HfO₂ (amorphous, 6.7 surface OH per nm²), Cl atom (bonded to S; accepting an H bond from O; one of 2 alike) of intact adsorbed SOCl2, surface concentration Γ = 0.84 nm⁻² by r2SCAN on r2SCAN+rVV10 geometries (remark: one small patch, and a learned potential made the glass; at best metastable, as a reacted form is lower; less sure, as electrons probably drifted into a level that the hole pulls down) -> final-state Bader charge of Cl, including the core-hole charge 0.18 e, increase in the adsorbate's Bader electron population with the core hole (an overestimate of the charge transfer) 0.33
(101)-oriented α-cristobalite SiO₂ with a single-silanol surface concentration of 4.9 × 10¹⁴ cm⁻², C atom (in C4H13N2OV; bonded to 3 H and N; one of 4 alike) of the adsorbed product of the step O-V(NMe2)3* + H2O → O-V(NMe2)2(OH)* + HNMe2 (earlier: V(NMe2)4 binds at O-H and loses NMe2 as HNMe2), surface concentration Γ = 0.61 nm⁻² by HSE06 ΔSCF on r2SCAN+rVV10 geometries (remark: not checked against measurements; the product may have lower forms) -> shift in C 1s core ionisation energy relative to carbon attached to 4 H in CH₄ gas 0.45 eV
4H-SiC(0001) surface functionalized with one OH at each top-layer Si site, Ti atom (in C6H18N3Ti; bonded to 3 N, and to O of the surface) of the adsorbed product of the step O-H* + Ti(NMe2)4 → O-Ti(NMe2)3* + HNMe2, surface concentration Γ = 1.02 nm⁻² by PBEsol ΔSCF on r2SCAN+rVV10 geometries (remark: its lab check passed, but had no case like this; an idealized termination; its calibration, in a metal, may not carry over; the product may have lower forms; less sure for a transition metal in a compound) -> EB(Ti 2p3/2) (adsorbate-free surface E_vac = 0, calibrated to one experimental line) 460.94 eV
outward diffusion of B at the Ir(100) surface, 1.7 B atoms/nm², from its most stable site 2.15 to 4.3 Å deep to that up to 2.15 Å deep by rev-vdW-DF2 (remark: not checked against measurements; the real surface reconstructs, unlike this one; the saddle leads to a state with a displaced host atom; not the effective barrier, as the route passes a lower minimum that would trap the atom) -> energy of the saddle point relative to the starting site, without zero-point energy 1.84 eV
wurtzite GaN (space group P63mc), Li on Ga's site, charge -2, C3v symmetry by HSE06 at r2SCAN's lattice -> average Li–N bond length over 4 bonds to the defect Li 2.035 Å